Simulation summary

O interstitial near the o-Hf0.5Zr0.5O2(100)/a-SiO2 interface, 0.5 Å into the amorphous SiO2 from interface 2, bonded to 1 O + 1 Zr at charge 0, bonded to 1 Hf + 1 Si + 1 Zr at charge -2 by r2SCAN meta-GGA (remark: one site in one model; the same calculation in HSE06 missed its lab check) → ε(0/-2) − E_VBM (orthorhombic Hf0.5Zr0.5O2) 0.87 eV
surface-bound MoOI on silicon-terminated Mo5Si3(110) by RPBE//rev-vdW-DF2 (remark: the same calculation in rev-vdW-DF2 missed its lab check) → chemisorption or physisorption energy (negative if bound) -3.93 eV, formation energy relative to Mo(s), HI(g), H2O(g) and H2(g) -1.22 eV
amorphous-phase SnO2, one Ar atom, at one cell's bottleneck, centred 1.53 Å from the nearest atom of the undisturbed glass, closest contact Ar to O 2.51 Å, at the transition state by r²SCAN+rVV10 (remark: a learned potential made the glass; bonds of the glass change; what the saddle joins is unconfirmed; a lower path may be missing; the top is approximate, as no saddle converged) → harmonic vibrational frequency of the guest's highest mode with the glass atoms frozen 300 cm-1, rigid-host harmonic frequency ω of guest mode 2 (in descending order of frequency) 250 cm-1
InGaZnO4 (P2/m), complex formed by a W atom occupying an In lattice site and a Mg atom occupying a Zn lattice site, Ga and Zn ordered in rows, charge +2, spin 1/2, on the In site with 6 O at a mean 2.19 Å, about C1 symmetry, nucleus: In with 6 O at 2.13 to 2.31 Å, 3.33 Å from the atom with the most spin by DD-PBE0 on HSE06 geometries (remark: sensitive to the k-mesh) → NQCC of ¹¹⁵In 155 MHz, local spin population from Voronoi analysis 0.001 electrons
clean Ta(110), Si atom (bonded to 4 Ta of the surface) of reacted Si2Cl6 (split into ClSi (on Ta), 5 × Cl (on Ta) and Si (on Ta)), coverage 0.81 per nm² by r²SCAN ΔSCF on r²SCAN+rVV10 geometries (remark: its lab check passed, but had no case like this; other products may be lower) → binding energy of the Si 2p3/2 photoemission line (zero at the Fermi level, calibrated using one measured line) 97.73 eV
Ni_P point defect in unsupported 1L black phosphorus by HSE06 hybrid DFT (remark: such sites, shapes and spins missed their lab check) → nearest-neighbor Ni–P distance in charge state -1 2.25 Å, net atomic charge of Ni from Bader analysis, charge state -1 0.45 e
gas-phase reaction Ru(C6H6) + Si(OH)4 → RuH(OSi(OH)3)(C6H6), second reactant: a molecular model of a silanol, in a model with no Si-H; surface modeled: silica by ωB97M-V//ωB97X-D3(BJ) (ωB97X-V for some structures) (remark: not checked against measurements; the new group bends back onto the metal, which a surface may not allow) → ΔH of reaction at 298 K -179.7 kJ mol⁻¹, reaction Gibbs free energy (T = 100 °C, p = 1 bar) -108.6 kJ mol⁻¹, reaction Gibbs free energy (T = 200 °C, p = 1 bar) -88.6 kJ mol⁻¹, reaction Gibbs free energy (T = 300 °C, p = 1 bar) -68.5 kJ mol⁻¹, reaction Gibbs free energy (T = 400 °C, p = 1 bar) -48.4 kJ mol⁻¹
amorphous In-Ga-Zn oxide (In:Ga:Zn = 1:1:2), Ga atom (neighbours O at 1.91, 1.92, 1.95 and 1.96 Å; H at 1.66 Å; nearest metal Ga at 3.17 Å; 1.66 Å from the defect) at interstitial H (charge -1; as H on metal; nearest metals Ga at 1.7 Å, In at 1.9 Å, Zn at 2.8 Å, Zn at 2.9 Å and Zn at 3.2 Å) by r²SCAN ΔSCF (remark: not checked against measurements; a learned potential made the glass; usually not the lowest form at this charge; without the cell's charged background, about 0.2 eV higher per unit of positive charge) → E_B(Ga 2p) − ⟨E_B(Ga 2p, defect-free film)⟩ -0.04 eV
adsorbate-free Si(100) with tilted dimers in a p(2×2) arrangement, band of the umbrella of CH3 bonded to N (4 modes per cell) at the reacting site after the step Hf(NEtMe)4 → Hf(NEtMe)3* + NEtMe*, 1.2 nm² cell by rev-vdW-DF2 (remark: not checked against measurements; the product may have lower forms) → absolute IR intensity A per cell (E-field perpendicular to the surface) 1.0 km/mol
amorphous indium zinc oxide with an atomic In:Zn ratio of 5:1, In atom (neighbours O at 2.07, 2.11, 2.12, 2.12 and 2.17 Å; nearest metal In at 3.17 Å; 1.98 Å from the defect) at an O vacancy (charge +2; the missing O was bonded to 4 In; nearest metals In at 2.0 Å, In at 2.5 Å, In at 2.9 Å, In at 3.0 Å and Zn at 3.2 Å) by r2SCAN meta-GGA (remark: such values missed their lab check, which had only other elements; a learned potential made the glass; includes a lasting rearrangement of the glass) → ¹¹⁵In NQCC (C_Q) 202 MHz, asymmetry η_Q of the quadrupole coupling tensor 0.45
α-Al2O3, complex formed by an O vacancy and a C atom occupying an O lattice site, net spin 1 μB at charge -1 and 0 μB at charge -2, in a metastable form at charge -1 by HSE06 hybrid DFT (remark: such values missed their lab check) → reorganisation energy λ for q = -1, starting at the q = -2 equilibrium geometry 1.30 eV, Huang–Rhys factor on the q = -1 potential energy surface, starting from the q = -2 structure 21, energy of the effective phonon mode at charge -1, 1D configuration coordinate for the -1/-2 transition 54 meV, reorganisation energy λ for q = -2, starting at the q = -1 equilibrium geometry 1.39 eV, Huang–Rhys factor on the q = -2 potential energy surface, starting from the q = -1 structure 21, energy of the effective phonon mode at charge -2, 1D configuration coordinate for the -1/-2 transition 58 meV
α-cristobalite SiO2(101) with 2.4 OSiMe3 and 2.4 OH per nm², Cl atom (bonded to Nb; Cl-Nb 2.27 Å) of intact adsorbed NbCl5, coverage 0.61 per nm² by r²SCAN on r²SCAN+rVV10 geometries (remark: one of several forms of this termination) → ground-state q_Bader(Cl) -0.46 e, Bader charge of Cl with the core hole (hole charge included) 0.12 e, number of electrons gained by the adsorbate on core-hole formation from Bader analysis, which overestimates the charge transfer 0.15